Calculated properties

PtGdSi (space group I41md), (1 1 0)-oriented surface, 5.8 Å thick | HISS | E_vac − E_F 3.8 eV
D019 PtCo3, (0001)-oriented surface, 8.2 Å thick | r2SCAN+rVV10 | E_surf 2.5 J/m²
Zr2Hf3Se6Te4 (space group P3m1), Va_Zr[0] (site 2 of 2), calculated in a cell of 45 atoms | r2SCAN+D3(BJ) | DOS near E_F (about ±0.4 eV) 0.161 states/eV per atom
MoV4Zr (space group F-43m), Va_Mo[0], 24-atom simulation cell, with respect to the elemental phases | r²SCAN | formation energy E_f 4.9 eV
Hf3S3Se2Te (space group P3m1), Se_Te[0], 36-atom simulation cell, with respect to the elemental phases | mBEEF (remark: doubtful: it includes the strain energy of another functional's geometry) | formation energy E_f -0.9 eV
BaMgS2, (001) film, about 9 Å thick (on the ordered crystal's own axes) | HSE06 | E_vac − E_CBM 1.8 eV
SnPbSe2 (space group R3m), two-dimensional structure, 1 layer thick | rVV10 (remark: doubtful: the gap is so narrow that the bands may be inverted) | reciprocal of the direction-averaged inverse hole effective mass 0.482 m₀
CrB-type YGe (space group Cmcm) | r2SCAN+D3(BJ) | formation enthalpy -1.0 eV/atom